First-principles data

(101)-oriented alpha-cristobalite SiO$_2$ with 4.9 Q3 Si-OH surface sites per nm², band of the Si-O stretch of OH bonded to Si (the higher in wavenumber of 2 such; one mode per cell) at the reacting site after the step O-SiH3* + H2O → O-SiH2(OH)* + H2 (earlier: SiH3(NiPr2) binds at O-H and loses NiPr2 as HNiPr2), supercell cross-section 1.6 nm² | r²SCAN+rVV10 (remark: the product may have lower forms) | bond length averaged over the stretching bonds: 1.616 angstrom | longitudinal Cartesian force constant between the bonded atoms: 28.1 eV/Å² | portion of the band attributable to the stated motion: 79 %